Calculated properties

With EAM (force field), we obtain for Zr8Pt2AgAu in I4/mmm, no. 139 a shear modulus (Hill average) of 23.60 GPa, a Young's modulus (Hill average) of 66.43 GPa, a highest zone-centre vibration of the computed cell of 181.7 cm⁻¹, an energy of mixing from Zr4PtAg and Zr4PtAu in the P4/mmm structure of -1.897 meV/atom, a Poisson's ratio (Hill average) of 0.407 and a longitudinal speed of sound in a polycrystal of 4.047 km/s. With PET-MAD-S 1.6 (machine-learned potential), we obtain for NbWTiC3 in Amm2, no. 38 a bulk modulus of 263 GPa. Measurements on unstrained FeSi2 (β, Cmce) find a band gap of 0.85 eV (direct). Calculations on FeSi2 in Fm-3m (+1.2% biaxial strain in the (001) plane) with GW (G₀W₀@PBEsol) yield a theoretical band gap of 0.00 eV. With vdW-DF-cx, we obtain for HfCl4 in I-42m, no. 121 (on the lattice of TiCl4) a theoretical smallest direct gap of 4.744 eV.